Task: estimate the GGA-PBEsol result for VCrIr3Mn3 (P-6m2) (+2% uniaxial strain along [11-20], other dimensions held) (remark: doubtful).
Answer: spin polarization near the Fermi level -3.76 % and largest on-site spin moment 1.368 Bohr magnetons

Task: estimate the r2SCAN meta-GGA result for In2Sb2S3Se3 (R3m) (on the lattice of Bi2Sb2S3Se3).
Answer: calculated direct band gap 1.313 eV

Q: What does rVV10 give for ZrPt2SSe5 (P3m1) (+1.5% uniaxial strain along [0001])?
A: The density of electronic states g(E) within roughly 0.2 eV on either side of the Fermi level is 0.131 states/eV per atom, the E(ε) − E(0) is 0.533 meV/atom and the σ_uniaxial (tensile > 0) is 0.502 GPa.

Q: What does vdW-DF-cx give for FeSi2 (Fmmm)?
A: The density of electronic states g(E) within roughly 0.4 eV on either side of the Fermi level is 0.462 states/eV per atom and the largest on-site spin moment is 0.988 Bohr magnetons.

Q: What does r2SCAN meta-GGA give for Sr2Zn3NiSi4N2 (C222)?
A: The ΔEf is -0.56 eV/atom.

Q: What does GGA-PBEsol give for Ag₄Au₂In (Cm)?
A: The bulk modulus B is 124 GPa.

Q: What does HSE06 hybrid DFT give for RhY₃Zn₂ (P4/mmm) (remark: without LO-TO splitting)?
A: The highest optical phonon frequency at Γ is 178 cm-1.

Q: What does PET-OMat-S (machine-learned potential) give for MnNb₄ (I4/m)?
A: The V/N is 16.9 Å^3/atom.

Task: estimate the r2SCAN meta-GGA result for AgCl₆KSb (C2).
Answer: average distance from the Sb site to its 6 nearest neighbors 2.537 Å

Task: estimate the DD-PBE0 result for ordered AlP₀.₂Sb₀.₈ (I4̄) (+2.4% (001) biaxial strain, out-of-plane dimension fixed).
Answer: calculated direct band gap 1.700 eV

Q: What does GGA-PBEsol give for PW₂ (I4/mcm) (remark: without LO-TO splitting)?
A: The highest optical phonon frequency at Γ is 410 cm-1.

Q: What does GGA-PBEsol give for AlPdGa (P-6m2)?
A: The calculated density is 7.399 g/cc, the mean nearest-neighbour distance is 2.602 Å, the lattice parameter a is 4.335 Å, the unit-cell parameter c is 2.801 Å and the average distance from the Al site to its 14 nearest neighbors is 2.858 Å.

Q: What does GGA-PBEsol give for BGaInSb₃ (Cc)?
A: The electron effective mass m* is 0.25 m_0.

Task: estimate the r2SCAN meta-GGA result for Al2Ga3N3O3 (Pmm2).
Answer: ε(0) 8.6

Task: estimate the r2SCANh result for Cd₂CsKPo₂S (Cm) (+3.6% (001) biaxial strain, out-of-plane dimension fixed).
Answer: calculated direct band gap 1.796 eV, E(ε) − E(0) 11.69 meV/atom and mean in-plane stress σ∥ (positive = tensile) 1.290 GPa

Task: estimate the r2SCAN meta-GGA result for Hf₂Pb₃Zr (Cmmm) (remark: without LO-TO splitting).
Answer: highest optical phonon frequency at Γ 197 cm-1

Q: What does GGA-PBEsol give for IrPtScSn (I4̄m2) (remark: without LO-TO splitting)?
A: The highest optical phonon frequency at Γ is 278 cm-1.

Task: estimate the HSE06 hybrid DFT result for As₃ScSe₂Te₄ (R3m).
Answer: calculated direct band gap 0.850 eV

Q: What does HISS give for In4N2PAs (Pmm2)?
A: The calculated energy band gap is 0.00 eV.

Q: What does BEEF-vdW give for B₂Co₃Gd (P6/mmm)?
A: The calculated energy band gap is 0.00 eV.

Task: estimate the DFT-LDA result for PtCoO2 (R-3m) (at 5 GPa).
Answer: density of electronic states g(E) within roughly 0.2 eV on either side of the Fermi level 0.157 states/eV per atom and mean Fermi velocity ⟨vF⟩ 6.532 10⁵ m/s

Q: What does GGA-PBEsol give for MgRhSb (F4̄3m)?
A: The bulk modulus B is 107 GPa.

Q: What does r2SCAN meta-GGA give for La₂MgN₂ (I4/mmm)?
A: The ρλ figure of merit for c-axis transport is 13.99 10⁻¹⁶ Ω m².

Q: What does HSE06 hybrid DFT give for Cd₂InNaS₃Se (Cm)?
A: The ΔE_mix vs. I4̄2m NaCd₂InS₄ and I4̄2m NaCd₂InSe₄ is 2.257 meV/atom.